DFT results

| compound | case | theory | remark | result |
|---|---|---|---|---|
| first transition state in the aqueous oxidation of the Ge-Si bond of Ge(SiH3)2F-SiH3 (a cluster model of SiGe) by H2O2 | 3 further explicit waters, etchant at 1 mol/L, multistep oxidation; at this point: Si-O forms and 2 H transfers | ωB97M-V/SMD//B3LYP-D4 | - | Wiberg bond index of the Ge–Si bond to the leaving group 0.91; IAO atomic charge at the Ge centre 0.30 e; q_IAO(leaving Si) 0.57 e |
| clean Mo(110) | O atom (in C10H14CuO4; bonded to C, and to Mo of the surface) of the adsorbed product of the step Cu(acac)2 → Cu(acac)* + acac*, θ = 0.89 nm⁻² | r2SCAN on r2SCAN+rVV10 geometries | the product may have lower forms | ground-state QTAIM charge of O -1.13 e; QTAIM charge of O in the presence of the core hole, including the hole's charge -0.73 e; gain in QTAIM electron population of the adsorbate due to the core hole (exaggerates the charge transfer) 0.78 |
| W(110), with half a layer of O in threefold hollows (2×1) | reaction SiMe3(NMe2) → SiMe3* + NMe2* (dissociative adsorption), 1.13 nm² cell | RPBE//r2SCAN+rVV10 | not checked against measurements | adsorption energy of the reactant before it reacts (negative values mean binding) 0.77 eV; overall reaction energy, from the separated reactants to the product 0.63 eV; energy of reaction from isolated reactants to product, at the best site identified 0.29 eV |
| P–O scission by HF(aq) in PO(OH)2-OSi(OH)3 (PSG cluster model) | 3 additional explicit water molecules, 1 M etchant, associative mechanism | ωB97M-V/C-PCM//B3LYP-D4 | this method missed its lab check; the change with temperature is unreliable | log10 of the reaction rate per bond in 1/s from the Eyring equation at 80 °C with 1 M etchant -4.7 |